formula & space group & system & functional & remark & result & experimental value \\
\hline
ordered Ge₀.₅Si₂.₅C & Pmm2 & under uniaxial strain of +3.6% in the [100] direction & GFN1-xTB (tight binding) & without LO-TO splitting & ω_max(Γ) 541 1/cm & - \\
SrCaBeP₂ & Cmc2₁ & - & DFT-PBEsol & - & lowest ω_opt(Γ) (< 0 if imaginary) 88.70 1/cm & - \\
CaB₂C₂ & Pnnm & - & AM05 & - & average volume per atom 10.9 Å3/atom & - \\
AlBN₂ & Pmn2₁ & - & LC-ωPBE & - & calculated minimum direct band gap 11.56 eV & - \\
TaZrC & P3m1 & - & r²SCAN+rVV10 & - & D(E) averaged from about 0.2 eV below to about 0.2 eV above EF 0.945 states/eV per atom; ⟨vF⟩ 2.940 10⁵ m/s; Drude ħω_p (rms average over x, y and z) 4.428 eV; unscreened plasma energy in the basal plane 4.444 eV; c-axis unscreened plasma energy 4.396 eV; (ρλ)_avg over directions 8.730 10⁻¹⁶ Ω m² & - \\
Hf4PtRh & P4/mmm & - & LAK & - & average volume per atom 19.6 Å3/atom & - \\
ordered Si₀.₅Ge₀.₅ & Imm2 & biaxial ε∥ = -1.6%, (001) plane & GFN1-xTB (tight binding) & - & E_strained − E_unstrained 4.778 meV atom⁻¹; mean in-plane normal stress in the tension-positive convention -1.968 GPa & - \\
HfTi₅C₆ & P3̄m1 & - & MS-B86bl & - & D(E) averaged from about 0.4 eV below to about 0.4 eV above EF 0.144 states/eV per atom & - \\
Y2Ni2Sn & Immm & - & HSE12s & - & average volume per atom 19.7 Å3/atom & - \\
TaFeCoPb & F4̄3m & - & DFT-r2SCAN & - & E_f 0.28 eV/atom & - \\
ordered IrBiTe₀.₂₅Se₀.₇₅ & R3 & - & DFT-HSE06 & - & E_f -0.39 eV/atom & - \\
NbWSiC₃ & P3m1 & +1.6% biaxial strain in (101̄0), no Poisson relaxation & DFT-r2SCAN & without LO-TO splitting & ω_max(Γ) 708 1/cm & - \\
ZrPd₅As & P4/mmm & - & DFT-PBEsol & - & lowest ω_opt(Γ) (< 0 if imaginary) 105.6 1/cm; e-ph resistivity at 300 K (I ∥ ab) 28.81 micro-ohm cm; ρc (phonon-limited, 300 K) 27.71 micro-ohm cm; electron-phonon mass enhancement parameter λ 0.201; electronic mean free path at T = 300 K 10.92 nm & - \\
WSi₅C₆ & P3m1 & - & GFN1-xTB (tight binding) & - & incompressibility 195 GPa & - \\
RbCrTeS & Cm & - & PET-OMat-S (machine-learned potential) & - & vt (polycrystal) 2.032 km/s; θD from the mean sound velocity 225.4 K & - \\
Fr₃HBr₂ & P3̄m1 & - & DFT-r2SCAN & - & static k value 6.8 & - \\
Bi₂Sc₂AlN₅ & R3m & - & r²SCAN+rVV10 & doubtful: it includes the strain energy of another functional's geometry & E_f -0.75 eV/atom & - \\
RaPdF₆ & R3̄m & - & DFT-PBEsol & - & single-crystal elastic constant C13 29.65 GPa; single-crystal elastic constant C33 109.9 GPa; single-crystal elastic constant C44 15.22 GPa; ν_VRH 0.317; vL (polycrystal) 3.564 km/s; vt (polycrystal) 1.843 km/s & - \\
chalcopyrite CdSiAs2 & I-42d & - & PET-OMat-S+D3(BJ) (machine-learned potential) & - & E_f -0.06 eV/atom & formation enthalpy -74.5 kJ/mol \\
MgPtZn & Pm & - & AM05 & - & D(E) averaged from about 0.2 eV below to about 0.2 eV above EF 0.304 states/eV per atom & - \\
Sc₂O₂Se & P3̄m1 & under uniaxial strain of -1% in the [0001] direction & MS-PBEl & - & average volume per atom 14.7 Å3/atom & - \\
Li₂IrGa & F4̄3m & - & DFT-HSE06 & - & D(E) averaged from about 0.2 eV below to about 0.2 eV above EF 0.247 states/eV per atom; ⟨vF⟩ 9.752 10⁵ m/s & - \\
Sr₂PI & P3̄m1 & - & HSE03 & - & calculated minimum direct band gap 2.074 eV & - \\
Sc2InYN4 & Cmmm & - & DFT-r2SCAN & - & calculated minimum direct band gap 1.159 eV & - \\